DFT results

mBEEF gives orthorhombic CdBe4S2Se3 in Imm2 an E_form of -0.89 eV/atom.

DFT (r2SCAN) gives orthorhombic Sc2Co3Ir3B4 in Cmmm an E_form of -0.57 eV/atom.

N12 predicts that orthorhombic KCuS in Cmcm has an E_form of -0.62 eV/atom.

optB86b-vdW gives CuPSe in Pmn21 (remark: doubtful: it includes the strain energy of another functional's geometry) an E_form of -0.02 eV/atom.

DFT (PBEsol) gives In4PAs2Sb in R3m an E_form of -0.13 eV/atom.

mBEEF predicts that WV4C5 in P-6m2 (remark: doubtful: it includes the strain energy of another functional's geometry) has an E_form of -0.09 eV/atom.

DFT (PBEsol) gives SrMnCoP2 in I-4m2 an E_form of -0.92 eV/atom.

DFT (PBEsol) predicts that tetragonal AuNi5Sn2 in I4/mmm has an E_form of -0.15 eV/atom.

hybrid DFT (HSE06) gives MgTi2C in R-3m an E_form of -0.59 eV/atom.

DFT (PBEsol) predicts that trigonal Ga3As2Sb in P31m has an E_form of -0.22 eV/atom.

WC gives ZnLa2N2 in I4/mmm (remark: doubtful: it includes the strain energy of another functional's geometry) an E_form of -1.22 eV/atom.

DFT (PBEsol) gives tetragonal CoTiNi2N in P4/mmm (remark: doubtful) an E_form of -0.18 eV/atom.